Computed values

When Se on As's site next to a vacancy of Ga in zinc-blende GaAs (F-43m) (charge -1, spin 1/2, about Cs symmetry, nucleus: As with 4 Ga at 2.45 to 2.47 Å, 4.16 Å from the atom with the most spin, mean of 2 alike) is calculated with DD-PBE0 on HSE06 geometries (remark: probably depends on the cell's size; rough, as it's sensitive to the k-mesh), the quadrupole coupling constant e²qQ/h of ⁷⁵As is 10.0 MHz.